We ran transition-state theory on r²SCAN+rVV10 on MoO2Cl2 adsorbed on a full inhibitor layer of aniline (bound by aniline + OH* → C6H6N* + H2O; 4.5 per nm²), less one molecule per cell, on amorphous Al2O3 with 7.2 OH per nm² (1.11 nm² cell, gas at 10 Pa) (remark: not checked against measurements; one patch of a glass that a learned potential made; the slab has a lower form; with estimated vibrations) and found that its log10 of the fractional coverage of physisorbed or chemisorbed intact molecules in equilibrium with the gas at 400 °C, not counting reactions is -9.5.